Calculated properties

Formula; Symmetry; System; Functional; Remark; Result
HgCd3Te4; P-43m; (331) surface; r²SCAN+rVV10; -; surface energy 0.4 J/m2
tetragonal MoBaO4; -; -; a photodiode's simulation (drift-diffusion, with HSE06's gap and AMSET on r²SCAN's bands); for evenly absorbed light, since the calculation absorbs none; "photodiode bandwidth 0.12 GHz; saturation current density 32.9 A/cm²"